First-principles data

Nb2B3 (Cmcm), (101) surface by DFT-r2SCAN => work function 4.22 eV
orthorhombic perovskite YScO3 by G0W0 with spin-orbit coupling => calculated E_gap 7.12 eV [experiment: YScO3 (amorphous): band gap = 6.0 eV (film)]